[RPBE] Mg diffusion along the coincidence interface of Cu(111) with Al-terminated α-Al2O3(0001), matched at 13:4 surface cells, rotated by 13.9°, Al2O3 strained by -4.2% and -4.2% (remark: the same calculation in r2SCAN missed its lab check; an idealized interface; the cell's two interfaces act on each other across the thin layer): energy of substitutional Mg above the most favourable Mg configuration there = 0.04 eV